Computed values

EAM (force field) gives the CoNi$_2$Cu$_3$(110) surface (space group Pmmm) (4.1 Å film) a specific surface energy of 1.65 J/m².
DFT (PBE) predicts that the (001) surface of AuGa (space group Pnma) (16.1 Å film) has a specific surface energy of 0.82 J/m².